Calculated properties

Crystal	Symmetry	System	Theory	Remark	Result	experiment
VTi3Si3Ge	Pm, monoclinic	-	GGA-PBE	-	density of states within about 0.2 eV of the Fermi level 0.626 states/eV per atom	-
La3AlC	Pm-3m, cubic	-1.5% biaxial strain parallel to (001)	PBE+D3(BJ)	doubtful: the k-mesh, or the interpolation on it, may be too coarse	density of states within about 0.2 eV of the Fermi level 0.708 states/eV per atom	-
CoCuGeSi	Pm, monoclinic	uniaxially strained by +1.6% along [010]	GGA-PBEsol	-	density of states within about 0.2 eV of the Fermi level 0.349 states/eV per atom; energy relative to the unstrained cell 1.146 meV/atom; uniaxial stress, positive in tension 1.431 GPa	-
NbPtS4	P-3m1, trigonal	-	PBE+D3(BJ)	-	density of states within about 0.2 eV of the Fermi level 0.388 states/eV per atom	-
CrF2	P42/mnm, tetragonal	-	GGA-PBEsol	not the ground state	density of states within about 0.2 eV of the Fermi level 0.536 states/eV per atom; largest spin moment on one atom 3.450 μB	CrF2 (distorted rutile, P21/c): ordered moment = 4 μB (for Cr)
GeVCSn	R3m, rhombohedral	-	vdW-DF-cx	-	density of states within about 0.2 eV of the Fermi level 0.592 states/eV per atom; mean Fermi velocity 5.051 10⁵ m/s	-
HfMoN2	P-6m2, hexagonal	-	GGA-PBEsol	-	density of states within about 0.2 eV of the Fermi level 0.616 states/eV per atom; mean Fermi velocity 2.928 10⁵ m/s	-
W2AuAl5	P4/mmm	+1.5% biaxial strain in the (001) plane	GGA-PBE	doubtful	density of states within about 0.2 eV of the Fermi level 0.201 states/eV per atom	-
NaCl-type HgS	-	-	GGA-PBE	-	density of states within about 0.2 eV of the Fermi level 0.474 states/eV per atom; mean Fermi velocity 5.171 10⁵ m/s; shear modulus (Hill average) 15.72 GPa; Young's modulus (Hill average) 43.74 GPa; elastic constant C11 78.76 GPa; elastic constant C12 60.84 GPa	-
β-tin Ge	-	-	GGA-PBE	-	density of states within about 0.2 eV of the Fermi level 0.419 states/eV per atom; mean Fermi velocity 13.29 10⁵ m/s	-
hexagonal HfB2	-	uniaxially strained by -1.6% along [0001]	LDA (VWN)	-	density of states within about 0.2 eV of the Fermi level 0.103 states/eV per atom	-
CoPtPd2Si4	Pm	-	WC	-	density of states within about 0.2 eV of the Fermi level 0.267 states/eV per atom	-
AuCuSn8	C222, orthorhombic	-	PBE+D3(BJ)	doubtful	density of states within about 0.2 eV of the Fermi level 0.455 states/eV per atom	-
Mn3Co3Ni2N2	P4mm, tetragonal	-	GGA-PBEsol	-	density of states within about 0.2 eV of the Fermi level 1.149 states/eV per atom; spin polarisation near the Fermi level -31.56 %; largest spin moment on one atom 2.231 μB	-
SbAs	R3m, rhombohedral	strained +4.5% in shear between [11-20] and [0001]	r²SCAN	-	density of states within about 0.2 eV of the Fermi level 0.080 states/eV per atom; energy relative to the unstrained cell 5.601 meV/atom; shear stress 1.504 GPa	-
Cr2CN	P-6m2, hexagonal	uniaxially strained by -4.5% along [0001]	SCAN	-	density of states within about 0.2 eV of the Fermi level 0.447 states/eV per atom	-